Experiment gives bulk AgInSe2 (I-42d) a band gap of 1.18 eV. HISS gives the (100) orthorhombic AgInSe₂ surface in Pna2₁ (7.3-Å-thick slab) a calculated minimum direct band gap of 2.278 eV.
HSE06 predicts that the (010) surface of InGa2AlO6 in C2/c (9.0 Å film) has a calculated minimum direct band gap of 2.890 eV.
HISS gives the (112̄0) rhombohedral ZnInAsSe surface in R3m (12.5-Å-thick slab) a calculated minimum direct band gap of 2.047 eV.
HSE06 predicts that the (010) surface of Mg2HgS3 in Fdd2 (6.1 Å film) has a calculated minimum direct band gap of 3.375 eV.
HISS gives the (112̄0) hexagonal SrHOCl surface in P6₃mc (6.2-Å-thick slab) a calculated minimum direct band gap of 6.287 eV.
HSE12s gives the (010) monoclinic ScGaN₂ surface in C2/m (7.7-Å-thick slab) (remark: doubtful: the cell's symmetry or starting geometry may have kept it from a lower structure) a calculated minimum direct band gap of 1.416 eV.
HSE06 gives the (112̄0) monoclinic In₄AlP₄Sb surface in Cm (4.2-Å-thick slab) a calculated minimum direct band gap of 2.484 eV.
HISS gives a two-dimensional crystal of trigonal HfW₂O₈ in P3̄m1 (3-layer-thick film) a calculated minimum direct band gap of 6.162 eV.